Calculated properties

A metal with a share of the trapped electrons at an O vacancy holding one H (charge -1; with two electrons trapped on metals) in non-crystalline In–Ga–Zn oxide with [In]:[Ga]:[Zn] = 5:1:6 was studied in r²SCAN ΔSCF (remark: not checked against measurements; a learned potential made the glass; most sites may ionize in a larger cell; most sites are probably less stable than at charge +1), where its site-to-site variation (1σ) in the Ga 2p core-level shift across the 5 sites where the atom in question is Ga equals 0.26 eV and its site-to-site variation (1σ) in the Zn 2p core-level shift across the 11 sites where the atom in question is Zn equals 0.22 eV.
Within HSE06 ΔSCF on r²SCAN geometries, the nearest metal to an H on metal at an O vacancy holding one H (charge -1; with two electrons trapped on metals) in amorphous In-Ga oxide (In:Ga = 1:1) (remark: not checked against measurements; a learned potential made the glass; some sites may ionize in a larger cell; some sites aren't minima in HSE06; some sites include a lasting rearrangement of the glass; most sites are probably less stable than at charge +1) is found to have a site-to-site variation (1σ) in the Ga 2p core-level shift across the 18 sites where the atom in question is Ga of 0.35 eV.